DFT results

InSnI3 (C2/m), (110) surface, 17.2 Å film by HSE06 hybrid DFT → specific surface energy 0.08 J/m^2
SrCo$_{2}$N$_{2}$ (I4/mcm, tetragonal), (100) slab, thickness t = 12.0 Å by r2SCAN meta-GGA → specific surface energy 2.11 J/m^2
SrPd$_{4}$Si$_{2}$ (P4$_{2}$/mnm, tetragonal), (001) slab, thickness t = 7.5 Å by HSE12s (remark: doubtful: it includes the strain energy of another functional's geometry) → specific surface energy 1.26 J/m^2
IrPtSi (F-43m), (110) surface, 8.0 Å film by PET-OMAD-S (machine-learned potential) → specific surface energy 2.30 J/m^2
GaAl$_{2}$PSb$_{2}$ (Cm, monoclinic), (010) slab, thickness t = 4.2 Å by HSE06 hybrid DFT → specific surface energy 0.52 J/m^2
HfNiSi$_{3}$ (Cmmm, orthorhombic), (100) slab, thickness t = 7.7 Å by r²SCAN+rVV10 → specific surface energy 1.69 J/m^2
WRhPt (I4mm, tetragonal), (110) slab, thickness t = 5.8 Å by PET-OMAD-S (machine-learned potential) → specific surface energy 2.81 J/m^2
BaIr$_{2}$Sn$_{2}$ (P4/nmm, tetragonal), (100) slab, thickness t = 6.8 Å by HSE06 hybrid DFT (remark: doubtful: it includes the strain energy of another functional's geometry) → specific surface energy 0.90 J/m^2
VMnAl2 (F-43m), (110) surface, 12.4 Å film by r2SCAN meta-GGA (remark: doubtful) → specific surface energy 1.10 J/m^2
Sc4Pd2Al (R-3m), (0001) surface, 22.0 Å film by HSE06 hybrid DFT (remark: doubtful: it includes the strain energy of another functional's geometry) → specific surface energy 0.97 J/m^2
MgScZn$_{3}$ (Cmcm, orthorhombic), (001) slab, thickness t = 6.5 Å by DFT (PBEsol) → specific surface energy 1.39 J/m^2
CoPdNi$_{3}$ (R3m, rhombohedral), (11$\bar{2}$0) slab, thickness t = 5.1 Å by EAM (force field) → specific surface energy 1.90 J/m^2
RhCo3 (P4/mmm), (110) surface, 7.2 Å film by MACE-MPA-0 (machine-learned potential) → specific surface energy 2.36 J/m^2
Hf$_{2}$Ti$_{4}$In$_{2}$C (I4/mmm, tetragonal), (101) slab, thickness t = 19.6 Å by r2SCAN meta-GGA (remark: doubtful: the cells may differ in a second way, such as a distortion that only some of them made, so their differences needn't come from the stated change) → specific surface energy 1.72 J/m^2
Ge$_{6}$SiC (R3m, rhombohedral), (11$\bar{2}$0) slab, thickness t = 7.6 Å by DFT (PBEsol) → specific surface energy 0.82 J/m^2
Ir2RhCo3 (P3m1), (11-20) surface, 5.3 Å film by HSE06 hybrid DFT (remark: doubtful: it includes the strain energy of another functional's geometry) → specific surface energy 2.54 J/m^2
PtGeSb (P2$_{1}$/c, monoclinic), (010) slab, thickness t = 6.4 Å by r2SCAN meta-GGA → specific surface energy 0.98 J/m^2
Cu$_{5}$Ge (C2/m, monoclinic), (100) slab, thickness t = 7.6 Å by DFT (PBEsol) → specific surface energy 1.61 J/m^2
HfTiN (C2/m), (001) surface, 4.8 Å film by HSE06 hybrid DFT (remark: doubtful: it includes the strain energy of another functional's geometry) → specific surface energy 1.89 J/m^2
SrIrCoO$_{6}$ (P312, trigonal), (11$\bar{2}$0) slab, thickness t = 5.1 Å by DFT (PBEsol) → specific surface energy 0.84 J/m^2
Pt3Sb2 (Ibam), (110) surface, 11.1 Å film by PET-OMAD-S (machine-learned potential) → specific surface energy 1.43 J/m^2
La$_{2}$CoPtGe$_{4}$ (Amm2, orthorhombic), (110) slab, thickness t = 4.6 Å by HSE12s (remark: doubtful: it includes the strain energy of another functional's geometry) → specific surface energy 1.29 J/m^2
Y$_{6}$P$_{5}$As (C2/m, monoclinic), (010) slab, thickness t = 6.0 Å by DFT (PBEsol) → specific surface energy 1.75 J/m^2
HgTl$_{2}$SnI$_{4}$ (C2/m, monoclinic), (010) slab, thickness t = 4.6 Å by HSE06 hybrid DFT → specific surface energy 0.07 J/m^2
wurtzite-derived Mg$_{2}$SbN$_{3}$, (110) slab, thickness t = 5.1 Å by HISS+SOC (remark: doubtful: it includes the strain energy of another functional's geometry) → specific surface energy 1.95 J/m^2
ZrPtGe (P6$_{3}$mc, hexagonal), (11$\bar{2}$0) slab, thickness t = 8.6 Å by r2SCAN meta-GGA → specific surface energy 1.95 J/m^2
Ru$_{3}$Co$_{3}$Ni$_{2}$Al$_{4}$ (P2/m, monoclinic), (100) slab, thickness t = 12.1 Å by HSE06 hybrid DFT (remark: doubtful: it includes the strain energy of another functional's geometry) → specific surface energy 2.04 J/m^2
LiAuC$_{2}$ (P$\bar{6}$m2, hexagonal), (11$\bar{2}$0) slab, thickness t = 16.9 Å by r2SCAN meta-GGA → specific surface energy 0.33 J/m^2
La6InSn2 (P-62m), (10-10) surface, 15.0 Å film by HSE06 hybrid DFT (remark: doubtful: it includes the strain energy of another functional's geometry) → specific surface energy 0.84 J/m^2
TaMnFeSn (F$\bar{4}$3m, cubic), (110) slab, thickness t = 12.9 Å by r²SCAN+rVV10 → specific surface energy 1.69 J/m^2
IrAg$_{2}$CuAl$_{4}$ (P3m1, trigonal), (11$\bar{2}$0) slab, thickness t = 8.4 Å by DFT (PBEsol) (remark: doubtful: the cells may differ in a second way, such as a distortion that only some of them made, so their differences needn't come from the stated change) → specific surface energy 1.42 J/m^2
Co5NiCu (R3m), (11-20) surface, 6.1 Å film by DFT (PBEsol) → specific surface energy 2.73 J/m^2